[GFN1-xTB (tight binding)] Pb2SeTe in P4/nmm, No. 129, (001) in-plane biaxial strain of +2.4%, no out-of-plane cell relaxation: minimum optical phonon frequency ω_min at the Γ point (imaginary modes negative) = -117.9 cm-1
[HISS] InN6Sc4Y in Pmmm, No. 47: calculated electronic band gap = 2.0 eV
[r2SCAN] Ga3InS2Te4 in P1, No. 1: average volume per atom = 31 A^3/atom
[PBEsol] Ti3PtN in Pm-3m: bulk modulus B0 = 219 GPa
[Stillinger-Weber (force field)] SeTeZn2 in Pmc21, No. 26: average volume per atom = 26 A^3/atom
[HSE06] KScTe2 in R3m, No. 160: average volume per atom = 36 A^3/atom
[rMS-RPBEl] GaAl2BN4 in I-42m: average volume per atom = 10 A^3/atom
[PBEsol] Ag4Si in Im-3m: calculated electronic band gap = 0.0 eV
[PET-MAD-S 1.6 (machine-learned potential)] Fr2CsScF6 in I4/m (remark: doubtful: the cell is unstable against strain in DFT): single-crystal elastic constant C11 = 45.52 GPa, single-crystal elastic constant C12 = 38.75 GPa, single-crystal elastic constant C13 = 20.56 GPa, single-crystal elastic constant C33 = 65.89 GPa, single-crystal elastic constant C44 = -4.29 GPa
[HISS] LiLuZn in P-62m: density of electronic states g(E) within roughly 0.2 eV on either side of the Fermi level = 0.535 states/eV per atom
[PBE0] Ag2Cu2Se4Ti in I-42m, No. 121: average volume per atom = 23 A^3/atom
[HSE06] Ag8B3C in Pm-3m, No. 221 (remark: doubtful: it includes the strain energy of another functional's geometry): ΔEf = 1.1 eV atom⁻¹